Simulation summary

amorphous SiO2 surface with 4.1 OH groups per nm², band of the O-H stretch of weakly hydrogen-bonded OH bonded to Si (one mode per cell) at the reacting site after the step O-H* + O-Hf(NEtMe)3* → (O)2Hf(NEtMe)2* + HNEtMe (earlier: Hf(NEtMe)4 binds at O-H and loses NEtMe as HNEtMe), 1.5 nm² supercell by GGA-PBEsol (remark: such values missed their lab check in r2SCAN+rVV10; one small patch, and a learned potential made the glass; the product may have lower forms) -> harmonic wavenumber 3629 cm-1